Computed values

Task: estimate the ωB97M-V//ωB97X-D3(BJ) result for the gas-phase reaction SiCl₃OCH₃ + CH₃OH → SiCl₂(OCH₃)₂ + HCl.
Answer: enthalpy change of the reaction at 298 K -28.0 kJ/mol, Gibbs free energy of reaction at 100 °C and 1 bar -18.0 kJ/mol, Gibbs free energy of reaction at 200 °C and 1 bar -14.9 kJ/mol, Gibbs free energy of reaction at 300 °C and 1 bar -11.8 kJ/mol and Gibbs free energy of reaction at 400 °C and 1 bar -8.7 kJ/mol

Task: estimate the PBE0-D3(BJ)//ωB97X-D3(BJ) result for the gas-phase ligand exchange ScCp2Cl + SiH3N(CH3)2 → Sc(N(CH3)2)Cp2 + SiH3Cl (remark: not checked against measurements).
Answer: enthalpy change of the reaction at 298 K 90.6 kJ/mol

Task: estimate the ωB97M-V//ωB97X-D3(BJ) result for the gas-phase formation of MoO₂(C₂H₅)I and Al(C₂H₅)₂I from MoO₂I₂ and Al(C₂H₅)₃ via ligand exchange (remark: not checked against measurements).
Answer: enthalpy change of the reaction at 298 K -56.0 kJ/mol, Gibbs free energy of reaction at 100 °C and 1 bar -60.5 kJ/mol, Gibbs free energy of reaction at 200 °C and 1 bar -62.0 kJ/mol, Gibbs free energy of reaction at 300 °C and 1 bar -63.5 kJ/mol and Gibbs free energy of reaction at 400 °C and 1 bar -65.0 kJ/mol

Q: What does CCSD(T)//ωB97X-D3(BJ) give for the gas-phase silylation GeCl4 + Si2Cl6 → GeCl3SiCl3 + SiCl4 (remark: not checked against measurements)?
A: The enthalpy change of the reaction at 298 K is -44.7 kJ/mol.

Q: What does r2SCAN-D4//ωB97X-D3(BJ) give for the gas-phase formation of ReHF₅ and SiHCl₂F from ReF₆ and SiH₂Cl₂ via ligand exchange (remark: not checked against measurements; strong spin-orbit coupling is left out)?
A: The enthalpy change of the reaction at 298 K is -42.4 kJ/mol.

Q: What does CCSD(T)//ωB97X-D3(BJ) give for the gas-phase formation of HfH₄ and AlH₂(CH₃O) from HfH₃(CH₃O) and AlH₃ via ligand exchange (remark: not checked against measurements)?
A: The enthalpy change of the reaction at 298 K is 93.2 kJ/mol.

Task: estimate the PBE0-D3(BJ)//ωB97X-D3(BJ) result for the gas-phase formation of SiCl₂(CH₂CH₃)₂ and Zn(C₂H₅)Cl from SiCl₃CH₂CH₃ and Zn(C₂H₅)₂ via ligand exchange (remark: not checked against measurements).
Answer: enthalpy change of the reaction at 298 K -86.7 kJ/mol

Task: estimate the PW6B95-D3(BJ)//ωB97X-D3(BJ) result for the gas-phase ligand exchange Mo(CH3)2Cl2 + Al(CH3)3 → Mo(CH3)3Cl + Al(CH3)2Cl (remark: not checked against measurements).
Answer: enthalpy change of the reaction at 298 K -24.9 kJ/mol

Task: estimate the r2SCAN-D4//ωB97X-D3(BJ) result for the gas-phase protolysis Rh(EtCp)(cod) + N2H4 → Rh(NH2NH)(cod) + EtCpH (EtCpH: 1-ethylcyclopentadiene, cod: 1,5-cyclooctadiene) (remark: the same calculation in ωB97M-V missed its lab check on transition metals' reaction enthalpies).
Answer: enthalpy change of the reaction at 298 K 117.3 kJ/mol

Q: What does CCSD(T)//ωB97X-D3(BJ) give for the gas-phase reaction GaH₂(CH₃) + H₂ → GaH₃ + CH₄?
A: The enthalpy change of the reaction at 298 K is -21.1 kJ/mol.

Task: estimate the ωB97M-V//ωB97X-D3(BJ) result for the gas-phase reaction between GeH₄ and NH₂ yielding GeH₃ and NH₃ by abstraction.
Answer: enthalpy change of the reaction at 298 K -92.4 kJ/mol, Gibbs free energy of reaction at 100 °C and 1 bar -96.2 kJ/mol, Gibbs free energy of reaction at 200 °C and 1 bar -97.2 kJ/mol, Gibbs free energy of reaction at 300 °C and 1 bar -98.0 kJ/mol and Gibbs free energy of reaction at 400 °C and 1 bar -98.8 kJ/mol

Task: estimate the r2SCAN-D4//ωB97X-D3(BJ) result for the gas-phase formation of MoOClF₃ and TiCl₃F from MoOF₄ and TiCl₄ via ligand exchange (remark: not checked against measurements).
Answer: enthalpy change of the reaction at 298 K -5.1 kJ/mol